* bare Cu(111) versus amorphous HfO2 with 6.7 OH per nm², initial uptake of methoxo(methyl)bis(methylcyclopentadienyl)hafnium with no inhibitor, precursor at 10 Pa: transition-state theory on optB88-vdW//r2SCAN+rVV10 (no better than guessing on published processes) (remark: r2SCAN+rVV10 missed its lab check on sticking probabilities; first steps on ideal surfaces, not a film's selectivity; one patch of a glass that a learned potential made; the limits are for a further step that takes 1 s or no time; this approach missed its lab check on selectivity; uptake on Cu(111) may be too high; uptake on HfO2 may be too low) lower bound on log10 of the ratio of uptake rates, Cu(111) to HfO2, at 150 °C -10.3, lower bound on log10 of the ratio of uptake rates, Cu(111) to HfO2, at 250 °C -9.7, lower bound on log10 of the ratio of uptake rates, Cu(111) to HfO2, at 350 °C -6.5, upper bound on log10 of the uptake-rate ratio, Cu(111) to HfO2, at 150 °C -1.0, upper bound on log10 of the uptake-rate ratio, Cu(111) to HfO2, at 250 °C -0.9, upper bound on log10 of the uptake-rate ratio, Cu(111) to HfO2, at 350 °C -0.9